Simulation summary

- Al5P2AsSb2(100) surface (space group Imm2), 8.2 Å thick film: HISS+SOC theoretical minimum direct band gap 1.972 eV
- Cs2AsF5(100) surface (space group I4mm), 16.5 Å thick film: MS-PBEl (remark: doubtful: it includes the strain energy of another functional's geometry) E_surf 0.12 J/m2
- Mg6ZrO8 (space group Fm-3m), substitutional P impurity at the O site (5-fold site), 1 in every 32 substituted: r²SCAN substitutional energy 7.36 eV
- BaSr2Cu (space group R3m), substitutional K impurity at the Sr site (site 2 of 2), 1 in every 14 substituted: r2SCAN+SOC substitutional energy 0.80 eV
- Ge7Si7C2 (space group Cm), neutral Si self-interstitial, 32-atom host supercell, chemical potentials taken from the elemental phases: SCAN+rVV10 (remark: doubtful: it includes the strain energy of another functional's geometry) formation energy E_f 1.20 eV
- Ba2Si (space group Pnma), (001) surface, 14.9 Å film: vdW-DF3-opt1 E_surf 0.55 J/m2
- BaPd5Ga2 (space group Immm): r²SCAN a 4.036 Å, b 7.119 Å, cell parameter along the c axis 10.32 Å, theoretical density 9.060 g/cm3, mean nearest-neighbour distance 2.571 Å, shortest interatomic distance d_min 2.412 Å
- HfZr2TiTe8 (space group P2/m): rVV10 DOS within ~0.4 eV of E_F 0.433 states/eV per atom
- Sn4CdHg3S8 (space group P-3m1): r²SCAN theoretical density 5.682 g/cm3, mean nearest-neighbour distance 2.845 Å, a 7.308 Å, cell parameter along the c axis 9.134 Å, average distance between Hg and its 12 nearest neighbours 3.697 Å, average distance between Cd and its 12 nearest neighbours 3.698 Å
- Li5CuO4 (space group P-1): r²SCAN (remark: doubtful) average electron effective mass 1.45 mₑ
- VW2GeSi5(010) surface (space group Fmm2), 13.6 Å thick film: HSE (remark: doubtful: it includes the strain energy of another functional's geometry) E_surf 2.67 J/m2
- La2YGaN (space group P4/mmm), neutral Ga-on-La antisite defect, 30-atom supercell: DFT-LDA DOS within ~0.4 eV of E_F 0.604 states/eV per atom